Calculated properties

[DFT (PBE)] tetragonal FeCu3 [P4/mmm]: DOS within ~0.2 eV of E_F = 0.610 states/eV per atom, average electron speed at the Fermi level = 4.441 10⁵ m/s, spin polarization ratio near the Fermi energy = -50.69 %, highest spin magnetic moment among all atomic sites = 2.657 μB